- tetragonal IN₃Rb₂(100) surface (P4/mbm), 15.5 Å thick film: PBEsol VBM depth below vacuum 5.4 eV
- orthorhombic ordered W₀.₅Mo₀.₅S₂ (Cmm2), freestanding sheet, layer count 3: rVV10 VBM depth below vacuum 5.5 eV
- orthorhombic MgPb₂SSe₂(010) surface (Imm2), 8.8 Å thick film: HSE06 VBM depth below vacuum 4.5 eV
- rhombohedral FeLa₂O₆Sn(112̄0) surface (R3̄), 5.8 Å thick film: r2SCAN (remark: not the ground state) VBM depth below vacuum 4.5 eV
- orthorhombic O₂Pb(100) surface (Pnnm), 12.5 Å thick film: r2SCAN VBM depth below vacuum 7.9 eV
- monoclinic BaO₄Te(001) surface (P2₁/c), 20.3 Å thick film: PBEsol+D3(BJ) VBM depth below vacuum 5.2 eV
- LuMoO4Cl (P-1), (001) surface, 13.0 Å film: HSE06 VBM depth below vacuum 9.0 eV
- 2H-YCuO2 (P63/mmc), (11-20) surface, 7.0 Å film: r2SCAN+D3(BJ) VBM depth below vacuum 4.1 eV
- orthorhombic CsF₃Na₂(010) surface (Immm), 6.9 Å thick film: HSE06 VBM depth below vacuum 7.2 eV
- rhombohedral PbSSeSn(101̄0) surface (R3̄m), 4.8 Å thick film: HSE06 (remark: doubtful: a label or description may not fit the structure that was computed) VBM depth below vacuum 5.2 eV
- tetragonal GePb₄Te₅(110) surface (I4), 14.2 Å thick film: HSEsol VBM depth below vacuum 4.8 eV
- CsLiSnCl6 (P312), (11-20) surface, 6.5 Å film: r2SCAN VBM depth below vacuum 7.6 eV
- Cl₂MoO₂, N_O (site 2 of 2) in a sheet, 25% N substitution: HSE06 VBM depth below vacuum 8.3 eV
- S₂Ti, freestanding sheet: TASK VBM depth below vacuum 5.9 eV
- orthorhombic O₂Sr(100) surface (Cmcm), 5.2 Å thick film: LDA VBM depth below vacuum 3.8 eV
- orthorhombic AlAsGaSb(010) surface (Pmc2₁), 14.4 Å thick film: PBEsol VBM depth below vacuum 4.6 eV
- monoclinic ordered Sr₀.₅Ca₀.₅O₂(010) surface (C2/m), 7.1 Å thick film: HSE06 VBM depth below vacuum 4.4 eV
- orthorhombic Al₅AsPSb₃(010) surface (Imm2), 4.2 Å thick film: HSE12 VBM depth below vacuum 5.5 eV
- Cd2HgTe3 (Imm2), (010) surface, 13.8 Å film: r2SCAN VBM depth below vacuum 5.3 eV
- ordered InP₀.₇₅As₀.₂₅, (112̄0) slab, thickness ≈ 10 Å, indexed as {110} in the underlying cubic cell, Sb substituted for the outermost As: r2SCAN+D4 VBM depth below vacuum 5.2 eV
- orthorhombic MoO₃Y(001) surface (Pnma), 10.4 Å thick film: HISS (remark: not the ground state) VBM depth below vacuum 3.7 eV
- hexagonal CdO(0001) surface (P6₃/mmc), 11.8 Å thick film: r2SCAN+rVV10 VBM depth below vacuum 5.4 eV
- MgBeZn2O4 (I-42m), (100) surface, 6.6 Å film: BEEF-vdW VBM depth below vacuum 6.5 eV
- monoclinic Br₂Cl₄Rb₂Zr(010) surface (C2/m), 7.2 Å thick film: optPBE-vdW VBM depth below vacuum 7.1 eV